PET-OMat-S (machine-learned potential) predicts that Hf2Ta2NbCN4 (Cm) (remark: doubtful: the cell and its end members may not have kept one structure) has an energy of mixing from Hf2Nb3CN4 and Hf2Ta3CN4 in the Cm structure of -10.06 meV/atom.